First-principles data

[r2SCAN ΔSCF on r2SCAN+rVV10 geometries] AlN(0001) with 75% NH₂ and 25% NH₃ on the top-layer Al sites, surface N atom (bonded to 3 H and Al; donating 3 H bonds to N; level with the surface's top heavy atom; one of 3 alike) (remark: its lab check passed, but had no case like this; the slab has an unscreened polarization field; the slab's own field lowers the top's lines by roughly 0.55 eV against the substrate's): N 1s binding energy shift relative to the substrate peak = 2.69 eV, initial-state part of BE(N 1s) − BE(substrate N 1s) = 1.48 eV
[r2SCAN ΔSCF on r2SCAN+rVV10 geometries] α-cristobalite SiO2(101) with 4.9 single silanols per nm², N atom (in C12H33N4Ti; bonded to 2 C and Ti; N-C 1.45 to 1.46 Å, N-Ti 1.90 Å; one of 2 alike) of reacted Ti(NEtMe)4 (turned into C12H33N4Ti (with H from the slab, on O)), coverage 0.61 per nm² (remark: not checked against measurements; other products may be lower): core-level N 1s binding-energy shift (relative to N bonded to 2 C and Ti in gaseous Ti(NEtMe)4) = 0.33 eV, initial-state part of the N 1s shift (relative to N bonded to 2 C and Ti in gaseous Ti(NEtMe)4) = 1.02 eV, final-state (screening) part of the N 1s shift (relative to N bonded to 2 C and Ti in gaseous Ti(NEtMe)4) = -0.69 eV
[PBEsol ΔSCF on r2SCAN geometries] β-Si₃N₄, phosphorus-germanium pair (P_Si–Ge_Si), charge +1, atom: N with 1 P at 1.64 Å, 1 Si at 1.77 Å and 1 Ge at 1.88 Å, 1.6 Å from the defect (remark: such values missed their lab check): N 1s core-level shift relative to the same site in the perfect crystal = 1.27 eV, N 1s core-level shift with respect to the site-averaged pristine bulk value = 1.37 eV
[RPBE ΔSCF on r2SCAN+rVV10 geometries] Ru(0001)-p(2×2)-O (θ = 1/4, hcp sites), N atom (in C6H18N3Ti; bonded to 2 C and Ti, and to Ru of the surface) of the adsorbed product of the step Ti(NMe2)4 → Ti(NMe2)3* + NMe2*, adsorbed at an areal density of 0.99/nm² (remark: not checked against measurements; the product may have lower forms): Fermi-referenced N 1s BE plus the adsorbate-free surface's work function, minus the 1s BE of nitrogen bonded to 2 C and Ti in gas-phase TDMAT = 0.43 eV
[r2SCAN ΔSCF on r2SCAN+rVV10 geometries] bare alpha-Al₂O₃ (0001), N atom (in C8H24N4Ta; bonded to 2 C and Ta, and to Al of the surface; one of 2 alike) of reacted Ta(NMe2)5 (split into C8H24N4Ta (on Al and O) and C2H6N (on Al)), adsorbed at an areal density of 0.73/nm² (remark: not checked against measurements; other products may be lower): core-level N 1s binding-energy shift (relative to N bonded to 2 C and Ta in gaseous Ta(NMe2)5, the mean over its unlike such atoms) = 1.45 eV, initial-state part of the N 1s shift (relative to N bonded to 2 C and Ta in gaseous Ta(NMe2)5, the mean over its unlike such atoms) = 2.06 eV, final-state (screening) part of the N 1s shift (relative to N bonded to 2 C and Ta in gaseous Ta(NMe2)5, the mean over its unlike such atoms) = -0.61 eV
[r2SCAN ΔSCF on r2SCAN+rVV10 geometries] surface-hydroxylated m-HfO₂(-111) (2.3 OH_t and 2.3 OH_br per nm²), N atom (in C7H12HfNO; bonded to 2 C and Hf, and to Hf of the surface) of the adsorbed product of the step O-Hf(C5H5)(NMe2)2* + H2O → O-Hf(C5H5)(NMe2)(OH)* + HNMe2 (earlier: HfCp(NMe2)3 binds at O-H and loses NMe2 as HNMe2), adsorbed at an areal density of 0.76/nm² (remark: not checked against measurements; the product may have lower forms): BE(N 1s) − BE(N 1s of N bound to 2 C and one Hf in gas-phase HfCp(NMe2)3) = 0.14 eV, initial-state component of the N 1s chemical shift with respect to N with one Hf and 2 C neighbours in cyclopentadienyl tris(dimethylamino)hafnium vapour = 1.15 eV, relaxation contribution to the N 1s XPS chemical shift relative to nitrogen bonded to 2 C and one Hf in gas-phase tris(dimethylamido)cyclopentadienylhafnium = -1.01 eV
[PBEsol ΔSCF on r2SCAN+rVV10 geometries] bare NiAl(110), N atom (in C6H18N3Si; bonded to 2 C and Si, and to Al of the surface; one of 2 alike) of reacted SiH(NMe2)3 (split into C6H18N3Si (on Al and Ni) and H (on Ni)), coverage 1.08 per nm² (remark: not checked against measurements; other products may be lower; the hole is probably overscreened in this small cell): N 1s CLS (ref.: N bonded to 2 C and Si in SiH(NMe2)3 gas, WF of adsorbate-free surface added) = 0.33 eV
[r2SCAN ΔSCF on r2SCAN+rVV10 geometries] bare a-InGaZnO₄, N atom (bonded to 2 C and Si, and to Ga of the surface; one of 2 alike) of intact adsorbed SiH(NMe2)3, adsorbed at an areal density of 0.86/nm² (remark: not checked against measurements; one small patch, and a learned potential made the glass; at best metastable, as a reacted form is lower; a bond of the surface opens): ΔBE(N 1s) vs. N bonded to 2 C and Si in SiH(NMe2)3(g) = 1.29 eV, initial-state N 1s CLS (ref.: N bonded to 2 C and Si in gas-phase TDMAS, SiH(NMe2)3) = 2.81 eV, final-state (screening) part of the N 1s shift (relative to N bonded to 2 C and Si in gaseous SiH(NMe2)3) = -1.52 eV
[HSE06 ΔSCF on r2SCAN+rVV10 geometries] Si(100)-2×1 surface saturated with H–Si–Si–OH dimers, all oriented the same way within a row, N atom (bonded to 2 C and Ta; N-C 1.45 to 1.46 Å, N-Ta 1.98 Å) of intact adsorbed Ta(NMe2)5, adsorbed at an areal density of 0.85/nm² (remark: not checked against measurements): core-level N 1s binding-energy shift (relative to N bonded to 2 C and Ta in gaseous Ta(NMe2)5, 1.45, 1.45 and 1.98 Å from its heavy neighbours) = -0.65 eV
[r2SCAN ΔSCF on r2SCAN+rVV10 geometries] OH-terminated m-ZrO₂(-111) (4.5 bridging OH nm⁻²), N atom (in C6H18N3Zr; bonded to 2 C and Zr, and to Zr of the surface; one of 2 alike) of the adsorbed product of the step O-H* + Zr(NMe2)4 → O-Zr(NMe2)3* + HNMe2, adsorbed at an areal density of 0.75/nm² (remark: not checked against measurements; the product may have lower forms): ΔBE(N 1s) relative to N bound to 2 C and Zr in Zr(NMe2)4(g) = -0.24 eV, initial-state effect on the N 1s XPS shift from N bound to 2 C and Zr in the free Zr(NMe2)4 molecule = 0.79 eV, final-state (screening) part of the N 1s shift (relative to N bonded to 2 C and Zr in gaseous Zr(NMe2)4) = -1.03 eV
[r2SCAN ΔSCF on HSE06 geometries] Si₃N₄ on polar GaN surfaces, N atom (bonded to 2 Si at 1.77 to 1.80 Å and 1 Ga at 1.99 Å; 2.7 Å from the defect's centre; 1.3 Å into the amorphous Si3N4 from the interface at the Ga face (0001) of GaN) at an N vacancy (charge +1; 1.5 Å into the amorphous Si3N4 from the interface at the Ga face (0001) of GaN) in a stack (remark: atoms' shifts narrowly missed their lab check; one small model of the interface; a bond of the stack has broken): ΔBE (N 1s, same atom, with defect minus without) = -1.37 eV
[r2SCAN ΔSCF on r2SCAN+rVV10 geometries] adsorbate-free Ir (111) facet, N atom (bonded to 3 F, and to Ir of the surface) of intact adsorbed NF3, adsorbed at an areal density of 0.98/nm² (remark: not checked against measurements; at best metastable, as a reacted form is lower): N 1s BE shift from N with 3 bonded F neighbors in NF₃ vapor (WF of the adsorbate-free surface added) = -3.57 eV, initial-state contribution to ΔCEBE(N 1s) w.r.t. N bonded to 3 F in an isolated NF₃ molecule, with the work function φ of the adsorbate-free slab added = 1.92 eV, final-state (FS) term of the N 1s CLS (ref. N bound to 3 F in NF₃ gas, adsorbate-free surface WF added) = -5.49 eV
[HSE06 ΔSCF] Si₃N₄ layer on the (001) surface of silicon, N atom (bonded to 3 Si at 1.68 to 1.87 Å; 0.0 Å from the defect's centre; 0.7 Å into the Si from the interface) at an N dangling bond (backed by two Si) (charge +1; 0.7 Å into the Si from the interface) in a stack (remark: atoms' shifts narrowly missed their lab check; one small model of the interface): ΔBE (N 1s, same atom, with defect minus without) = 0.20 eV
[r2SCAN ΔSCF] sinoite (Si₂N₂O), silicon–oxygen divacancy (Vac_Si–Vac_O), charge -2, atom: N with 2 Si at 1.62 Å, 1.9 Å from the defect (remark: such values missed their lab check): N 1s core-level binding energy shift from the defect-free crystal = -4.16 eV, initial-state N 1s binding-energy shift with respect to the pristine crystal = -3.91 eV, screening contribution to the N 1s binding-energy shift with respect to the pristine crystal = -0.25 eV
[PBEsol ΔSCF on r2SCAN geometries] wurtzite GaN in P63mc, P on N's site next to interstitial H, charge +1, atom: N with 1 H at 1.02 Å and 3 Ga at 1.95 to 1.98 Å, 1.0 Å from the defect (remark: such values missed their lab check): N 1s core-level binding energy shift from the defect-free crystal = 1.03 eV
[r2SCAN ΔSCF on r2SCAN+rVV10 geometries] adsorbate-free Al (111) facet, N atom (bonded to 3 H, and to Al of the surface) of intact adsorbed NH3, adsorbed at an areal density of 0.91/nm² (remark: not checked against measurements): N 1s BE shift from N with 3 bonded H neighbors in NH₃ vapor (WF of the adsorbate-free surface added) = -0.60 eV, initial-state contribution to ΔCEBE(N 1s) w.r.t. N bonded to 3 H in an isolated NH₃ molecule, with the work function φ of the adsorbate-free slab added = 2.90 eV, final-state (FS) term of the N 1s CLS (ref. N bound to 3 H in NH₃ gas, adsorbate-free surface WF added) = -3.50 eV
[RPBE ΔSCF on r2SCAN+rVV10 geometries] adsorbate-free (111) surface of CoSi₂ with Si/Co/Si as its top three atomic layers, N atom (bonded to 3 H, and to Si of the surface) of intact adsorbed NH3, adsorbed at an areal density of 0.91/nm² (remark: not checked against measurements): N 1s BE shift from N with 3 bonded H neighbors in NH₃ vapor (WF of the adsorbate-free surface added) = 0.75 eV
[RPBE ΔSCF on r2SCAN+rVV10 geometries] bare Rh(111), N atom (in C6H18HfN3; bonded to 2 C and Hf) of the adsorbed product of the step Hf(NMe2)4 → Hf(NMe2)3* + NMe2*, coverage 1.01 per nm² (remark: not checked against measurements; the product may have lower forms; the hole is probably overscreened in this small cell): vacuum-referenced N 1s binding-energy shift (work function of the adsorbate-free surface added) vs. N bonded to 2 C and Hf in gas-phase tetrakis(dimethylamino)hafnium = 0.04 eV
[r2SCAN ΔSCF on r2SCAN+rVV10 geometries] adsorbate-free Cu (111) facet, N atom (in NO; bonded to O, and to 3 Cu of the surface) of reacted FNO (split into F (on Cu) and NO (on Cu)), adsorbed at an areal density of 1.14/nm² (remark: not checked against measurements; other products may be lower): nitrogen 1s binding energy plus the work function of the adsorbate-free surface, relative to the 1s binding energy of nitrogen bonded to oxygen and fluorine in FNO vapor = -8.88 eV, initial-state part of the N 1s shift (relative to N bonded to O and F in gaseous FNO, after adding the adsorbate-free surface's work function) = -2.31 eV, final-state (screening) part of the N 1s shift (relative to N bonded to O and F in gaseous FNO, after adding the adsorbate-free surface's work function) = -6.57 eV
[PBEsol ΔSCF on r2SCAN+rVV10 geometries] bare, unpassivated (110) RuAl, N atom (bonded to N, and to Ru of the surface) of intact adsorbed N2O, adsorbed at an areal density of 1.00/nm² (remark: not checked against measurements; at best metastable, as a reacted form is lower): N 1s binding energy shift relative to N bonded to N in gas-phase N₂O, after adding the work function of the adsorbate-free surface = -5.84 eV